Calculated properties

| Formula | Symmetry | Case | Method | Remark | Result | measured |
|---|---|---|---|---|---|---|
| AlBiGaSb | P3m1 | under biaxial strain of -1.5% in the (0001) plane | PBE | without LO-TO splitting | ω$_{max}$(Γ) 304 1/cm | - |
| ordered NaMnAs$_{0.5}$Sb$_{0.5}$ | P4mm | uniaxial strain ε = -1.2% along [110] | PBEsol | - | mean strain normal to the load axis 0.295 % | - |
| ordered SnS$_{0.6}$Se$_{1.4}$ | P3m1 | under biaxial strain of -1.5% in the (0001) plane | HSE06@PBE | - | calculated direct band gap 1.614 eV | - |
| BiCo$_{5}$Y$_{12}$ | Immm | - | PBE | - | average volume per atom 24.9 A^3/atom | - |
| Na2LiSbO4 | P-6m2 | - | SevenNet-0 (machine-learned potential) | - | wavenumber of the lowest-lying optical phonon at the Brillouin zone centre (negative if imaginary) 27.14 1/cm | - |
| Ge2SiP3 | - | sheet, +4.5% biaxial strain in its plane | PBE | - | conduction band minimum below the vacuum level 4.41 eV | - |
| Al | P6/mmm | - | RPBE | - | calculated bandgap 0.00 eV | Al (Fm-3m): band gap 0 eV (a metal, no gap) |
| ordered NbS$_{0.5}$Se$_{1.5}$ | P$\bar{6}$m2 | - | PBE+D3(BJ) | doubtful | D(E) averaged from about 0.4 eV below to about 0.4 eV above E$_{F}$ 0.714 states/eV per atom | - |
| ordered Ba$_{0.5}$Ca$_{0.5}$MnO$_{3}$ | P4/mmm | - | PET-OMat-S (machine-learned potential) | not the ground state | Voigt–Reuss–Hill shear modulus 67.68 GPa; VRH-averaged elastic modulus E 170.7 GPa; single-crystal elastic constant C11 237.7 GPa; single-crystal elastic constant C12 46.62 GPa; single-crystal elastic constant C13 71.14 GPa; single-crystal elastic constant C33 218.9 GPa | - |
| ordered Sn$_{0.5}$Ge$_{2.5}$Pb$_{2}$ | Imm2 | - | PET-OMat-S (machine-learned potential) | - | formation energy from the elements 0.21 eV atom⁻¹ | - |
| S$_{3}$Se$_{3}$Sn$_{2}$Ti | - | free-standing 2D crystal, -0.5% uniaxial strain along the shortest lattice vector | PBEsol | - | strain-induced change in total energy 0.204 meV per atom; 2D uniaxial stress σ (positive in tension) -0.281 N/m | - |
| ordered Ge$_{0.2}$Si$_{0.8}$C | R3m | - | SevenNet-l3i5 (machine-learned potential) | - | single-crystal elastic constant C44 105.0 GPa; Poisson's ratio (Voigt–Reuss–Hill average) 0.247; Vickers hardness predicted by an empirical model 18.68 GPa; longitudinal wave speed c$_{L}$ in a polycrystal 9.911 km/s; transverse wave speed c$_{T}$ in a polycrystalline solid 5.742 km/s; Debye characteristic temperature from elastic data 857.1 K | - |
| Ca$_{3}$Gd$_{2}$Mg$_{3}$ | R$\bar{3}$m | - | PET-OMat-S (machine-learned potential) | - | single-crystal elastic constant C44 8.00 GPa | - |
| hcp Li | P63/mmc | - | r2SCAN+rVV10 | - | D(E) averaged from about 0.2 eV below to about 0.2 eV above E$_{F}$ 0.456 states/eV per atom; average Fermi velocity 8.440 10⁵ m/s | - |
| ordered HgS$_{0.75}$Te$_{0.25}$ | Cm | - | PBE | - | bulk modulus K 42 GPa | - |
| ordered YAl$_{0.5}$Ga$_{0.5}$O$_{3}$ | R3 | - | MACE-MPA-0 (machine-learned potential) | - | wavenumber of the lowest-lying optical phonon at the Brillouin zone centre (negative if imaginary) 112.4 1/cm | - |
| Mn$_{3}$NRh | Pm$\bar{3}$m | 6 GPa | PBE+rVV10L | - | D(E) averaged from about 0.2 eV below to about 0.2 eV above E$_{F}$ 1.326 states/eV per atom | - |
| CoFe$_{6}$MnPt$_{2}$ | P4mm | - | PBEsol | - | average volume per atom 11.8 A^3/atom | - |
| AuLi$_{4}$ | R$\bar{3}$m | - | PBE | - | wavenumber of the lowest-lying optical phonon at the Brillouin zone centre (negative if imaginary) 53.26 1/cm | - |
| NbMoS4 | - | sheet | PBE | - | D(E) averaged from about 0.2 eV below to about 0.2 eV above E$_{F}$ 0.479 states/eV per atom | - |
| Sn2Pt3Se10 | P-3m1 | - | PBE+D3(BJ) | - | D(E) averaged from about 0.4 eV below to about 0.4 eV above E$_{F}$ 0.198 states/eV per atom | - |
| double perovskite strontium magnesium tungstate | I4/m | 20 GPa | mBJ | doubtful | electron effective mass m* 1.59 m_0 | - |
| InLa$_{2}$O$_{6}$Sc | P4/mmm | - | r2SCAN | - | electron effective mass m* 0.79 m_0 | - |
| ordered CaHf$_{0.5}$Zr$_{0.5}$O$_{3}$ | P4/mmm | - | revTPSS | doubtful | harmonic mean of the directional hole effective masses 1.255 m_0 | - |